First-principles data

Within PBEsol on r2SCAN geometries, Mn diffusion by exchange with a vacancy in AlMo$_3$ in Pm$\bar{3}$n (substituting for Mo, as a complex with a vacant Mo site) is found to have a magnetic moment of Mn (at the transition state) of 1.44 μB.